Task: estimate the r²SCAN result for RuAl3 (P63/mmc) (-1% biaxial strain in the (11-20) plane).
Answer: length of lattice vector a 4.181 Å, c 7.868 Å, theoretical density 5.035 g/cm^3, mean nearest-neighbor separation 2.500 Å, min. Ru–1NN distance 2.414 Å and longest Ru bond length in the first coordination shell 2.786 Å

Q: What does PBEsol give for Sn4SSe2Te (P4mm, No. 99) (remark: without LO-TO splitting)?
A: The highest optical phonon frequency at Γ is 199 cm^-1.